Calculated properties

HSE06 (partly with r²SCAN force constants) + T-matrix and Boltzmann transport run on 4H-SiC (space group P63mc), Y on Si's site, 4H polytype, quasi-cubic (k) Si site, neutral, 1 unpaired electron, 1e20 defects/cm³ (remark: the same calculation in r2SCAN missed its lab check; leaves out scattering by the defect's spin or reorientation; rough, as its electronic state depends on the k-points) finished: lattice thermal conductivity perpendicular to the c axis at room temperature = 149 W/m-K, lattice thermal conductivity along the c axis at room temperature = 134 W/m-K